DFT results

With r2SCAN+U, we obtain for K18Ni10Sn11O40 (space group No. 1) a modulus of rigidity (G) of 54 GPa and a Young's modulus (Y) of 138 GPa. With PBEsol, we obtain for TiTaAl2 (space group No. 139) a modulus of rigidity (G) of 72 GPa and a Young's modulus (Y) of 184 GPa. Calculations on Sc8Co2Ru (space group No. 12) with r2SCAN+rVV10 yield a modulus of rigidity (G) of 27 GPa and a Young's modulus (Y) of 74 GPa. With r2SCAN, we obtain for Sr2NiWO6 (space group I4/m) a modulus of rigidity (G) of 60 GPa and a Young's modulus (Y) of 160 GPa. With r2SCAN, we obtain for PdGeO3 (space group No. 62) a modulus of rigidity (G) of 55 GPa and a Young's modulus (Y) of 146 GPa. Calculations on TlInSeS (space group No. 160) with r2SCAN+rVV10 yield a modulus of rigidity (G) of 25 GPa and a Young's modulus (Y) of 64 GPa. With r2SCAN+rVV10, we obtain for AlSi7C7N (space group No. 31) a modulus of rigidity (G) of 189 GPa and a Young's modulus (Y) of 444 GPa. With r2SCAN, we obtain for YSnO2F (space group No. 129) a modulus of rigidity (G) of 39 GPa and a Young's modulus (Y) of 96 GPa. With r2SCAN, we obtain for NiIrSb2 (space group Pnnm) a modulus of rigidity (G) of 64 GPa and a Young's modulus (Y) of 170 GPa. Calculations on Hf4TaN4 (space group No. 87) with r2SCAN yield a modulus of rigidity (G) of 158 GPa and a Young's modulus (Y) of 395 GPa. Calculations on In2Al4AsP5 (space group Cm) with r2SCAN+rVV10 yield a modulus of rigidity (G) of 43 GPa and a Young's modulus (Y) of 109 GPa. With r2SCAN+rVV10, we obtain for KLi2Ba2F7 (space group I4/mmm) a modulus of rigidity (G) of 28 GPa and a Young's modulus (Y) of 73 GPa. With r2SCAN, we obtain for Y4PdGa12 (space group No. 229) a modulus of rigidity (G) of 59 GPa and a Young's modulus (Y) of 144 GPa. With r2SCAN, we obtain for TiVCN (space group No. 160) a modulus of rigidity (G) of 204 GPa and a Young's modulus (Y) of 491 GPa. Calculations on CdP2O6N2H6 (space group P21) with r2SCAN+D4 yield a modulus of rigidity (G) of 23 GPa and a Young's modulus (Y) of 58 GPa. Calculations on Ta4Co3Au2 (space group No. 139) with r2SCAN yield a modulus of rigidity (G) of 65 GPa and a Young's modulus (Y) of 176 GPa. Calculations on lithium tetrathioantimonate (space group No. 121) with r2SCAN+rVV10 yield a modulus of rigidity (G) of 14 GPa and a Young's modulus (Y) of 37 GPa. Calculations on Cu4S3 (space group No. 176) with PBEsol yield a modulus of rigidity (G) of 14 GPa and a Young's modulus (Y) of 40 GPa. With r2SCAN+U, we obtain for MnAs2O6 (space group P-31m) a modulus of rigidity (G) of 76 GPa and a Young's modulus (Y) of 196 GPa. With PBEsol, we obtain for NaMo3O2N2 (space group No. 11) a modulus of rigidity (G) of 135 GPa and a Young's modulus (Y) of 336 GPa. Calculations on AgCuMgSiTe3Se (space group No. 7) with r2SCAN+rVV10 yield a modulus of rigidity (G) of 18 GPa and a Young's modulus (Y) of 48 GPa. Calculations on BiVWO7 (space group No. 2) with r2SCAN+rVV10 yield a modulus of rigidity (G) of 49 GPa and a Young's modulus (Y) of 120 GPa. Calculations on Li13Zn4N7 (space group No. 160) with r2SCAN yield a modulus of rigidity (G) of 53 GPa and a Young's modulus (Y) of 129 GPa. With r2SCAN, we obtain for ordered Hf0.5ZrTi0.5Si3Se (space group No. 99) a modulus of rigidity (G) of 69 GPa and a Young's modulus (Y) of 171 GPa. With r2SCAN+D4, we obtain for Cu2TaS4 (space group No. 121) a modulus of rigidity (G) of 19 GPa and a Young's modulus (Y) of 46 GPa. With r2SCAN, we obtain for MnAl7Nb8O31F (space group No. 6) a modulus of rigidity (G) of 72 GPa and a Young's modulus (Y) of 191 GPa. With r2SCAN, we obtain for PtSn4 (space group Ccce) a modulus of rigidity (G) of 36 GPa and a Young's modulus (Y) of 92 GPa. Calculations on Ti3TaN4 (space group I4/mmm) with r2SCAN yield a modulus of rigidity (G) of 194 GPa and a Young's modulus (Y) of 482 GPa. With r2SCAN, we obtain for LiHgAl3Si3O12 (space group No. 173) a modulus of rigidity (G) of 34 GPa and a Young's modulus (Y) of 84 GPa. Calculations on Nb3Bi (space group P4/nmm) with r2SCAN yield a modulus of rigidity (G) of 23 GPa and a Young's modulus (Y) of 61 GPa. Calculations on Cs2La6Ge5Se7 (space group No. 1) with r2SCAN yield a modulus of rigidity (G) of 17 GPa and a Young's modulus (Y) of 43 GPa. Calculations on Ra5Hg3Sb (space group No. 65) with r2SCAN+rVV10 yield a modulus of rigidity (G) of 13 GPa and a Young's modulus (Y) of 32 GPa.